First-principles data

Q: What does optPBE-vdW give for Ta2CoIrGe2 (Cmm2) (remark: doubtful: the average over energy may be far from the value at the Fermi level itself, and can even change the other way)?
A: The DOS near EF (about ±0.4 eV) is 0.510 states/eV per atom.

Task: estimate the r2SCAN result for a neutral cobalt-on-palladium antisite in monoclinic CoPdNi2 (Cm) (36-atom simulation cell).
Answer: DOS near EF (about ±0.4 eV) 1.038 states/eV per atom, spin polarization near the Fermi level -69.40 % and highest spin magnetic moment among all atomic sites 2.137 μB

Q: What does r2SCAN give for a neutral strontium monovacancy in tetragonal Sr2RuGaN (P4/mmm) (30-atom simulation cell)?
A: The DOS near EF (about ±0.4 eV) is 0.468 states/eV per atom.

Task: estimate the r²SCAN+SOC result for a sulfur-on-tellurium substitution (site 2 of 2) in rhombohedral La8Bi3Te4Se (R-3m) (1 of 8 replaced).
Answer: DOS near EF (about ±0.4 eV) 0.532 states/eV per atom

Task: estimate the optB86b-vdW result for a cadmium-on-silver substitution (next to 6 Ag, 3 Co and 3 Ni) in trigonal Co5Ni3Ag2 (P3m1) (25% Cd doping).
Answer: DOS near EF (about ±0.4 eV) 1.031 states/eV per atom, spin polarization near the Fermi level -63.04 %, net spin magnetic moment per cell 20.37 μB and highest spin magnetic moment among all atomic sites 1.707 μB

Q: What does r2SCAN give for a gallium-on-aluminum substitution in L21 NbCo2Al (1 of 8 replaced)?
A: The DOS near EF (about ±0.4 eV) is 0.247 states/eV per atom, the spin polarization near the Fermi level is 88.69 %, the net spin magnetic moment per cell is 16 μB and the highest spin magnetic moment among all atomic sites is 1.190 μB.

Task: estimate the r2SCAN result for a zinc-on-copper substitution (site 2 of 5) in orthorhombic SrZrCu10 (Pmmm) (1 of 20 replaced).
Answer: DOS near EF (about ±0.4 eV) 0.520 states/eV per atom

Task: estimate the optB86b-vdW result for Sn substituting for Si (4-fold site) in CoPdGe2Si2 (R3m) (1 in 8).
Answer: DOS near EF (about ±0.4 eV) 0.342 states/eV per atom

Task: estimate the HSE06 result for a lanthanum-on-tantalum substitution in C15 TaCo2 (1 of 8 replaced).
Answer: DOS near EF (about ±0.4 eV) 0.472 states/eV per atom, spin polarization near the Fermi level -7.17 %, net spin magnetic moment per cell 33.83 μB and highest spin magnetic moment among all atomic sites 2.215 μB

Task: estimate the r²SCAN+rVV10 result for a zirconium-on-vanadium substitution in rhombohedral divanadium trioxide (1 of 16 replaced).
Answer: DOS near EF (about ±0.4 eV) 0.443 states/eV per atom, spin polarization near the Fermi level 99.14 %, net spin magnetic moment per cell 31 μB and highest spin magnetic moment among all atomic sites 1.717 μB

Task: estimate the r²SCAN+SOC result for a neutral phosphorus-on-germanium antisite in tetragonal Zr2Cu2GeSiP2 (P-4m2) (32-atom simulation cell).
Answer: DOS near EF (about ±0.4 eV) 0.201 states/eV per atom

Task: estimate the r²SCAN+SOC result for tetragonal LaIr2B2N (I4/mmm).
Answer: DOS near EF (about ±0.4 eV) 0.185 states/eV per atom

Task: estimate the PBEsol result for B substituting for C (site 2 of 7) in TiHf5NbC7 (Cm) (1 in 21).
Answer: DOS near EF (about ±0.4 eV) 0.196 states/eV per atom

Q: What does PBEsol give for a neutral nickel monovacancy (site 1 of 2) in orthorhombic La4Ni3Sb8 (Fmm2) (30-atom simulation cell)?
A: The DOS near EF (about ±0.4 eV) is 0.595 states/eV per atom.

Task: estimate the r²SCAN-L result for neutral interstitial helium in tetragonal Ta4CoSi (P4/mcc) (24-atom simulation cell).
Answer: DOS near EF (about ±0.4 eV) 0.694 states/eV per atom

Task: estimate the PBEsol result for a tin-on-aluminum substitution in Nb2AlC MAX phase (P6_3/mmc) (5.56% Sn doping).
Answer: DOS near EF (about ±0.4 eV) 0.360 states/eV per atom

Task: estimate the PBEsol result for a cadmium-on-gallium substitution in tetragonal Ag6ZnGa (P4/mmm) (1 of 4 replaced).
Answer: DOS near EF (about ±0.4 eV) 0.293 states/eV per atom

Q: What does HSE06 give for O substituting for N (site 2 of 2) in Ti4N3 (R-3m) (1 in 12) (remark: doubtful: the average over energy may be far from the value at the Fermi level itself, and can even change the other way)?
A: The DOS near EF (about ±0.4 eV) is 0.331 states/eV per atom.

Task: estimate the HSE06 result for tetragonal Pd5ZnP (P4/mmm).
Answer: DOS near EF (about ±0.4 eV) 0.273 states/eV per atom

Q: What does SG4 give for tetragonal Sr4Zn (I4/mmm)?
A: The DOS near EF (about ±0.4 eV) is 1.107 states/eV per atom.

Q: What does r2SCAN give for a germanium-on-gold substitution in A15 Ta3Au (Pm-3n) (1 of 8 replaced)?
A: The DOS near EF (about ±0.4 eV) is 0.967 states/eV per atom.

Task: estimate the PBEsol result for a niobium-on-zirconium substitution in trigonal Zr2N2Te (P-3m1) (1 of 12 replaced).
Answer: DOS near EF (about ±0.4 eV) 0.167 states/eV per atom

Task: estimate the PBEsol result for Cr substituting for Si (site 1 of 2) in Pt2Si (P-62m) (16.7% Cr).
Answer: DOS near EF (about ±0.4 eV) 0.467 states/eV per atom, spin polarization near the Fermi level 49.21 %, net spin magnetic moment per cell 2.029 μB and highest spin magnetic moment among all atomic sites 2.110 μB

Q: What does HSEsol give for a neutral iron-on-manganese antisite in cubic HfZrMnFe (F-43m) (32-atom simulation cell)?
A: The DOS near EF (about ±0.4 eV) is 0.337 states/eV per atom, the net spin magnetic moment per cell is 0.012 μB and the highest spin magnetic moment among all atomic sites is 0.142 μB.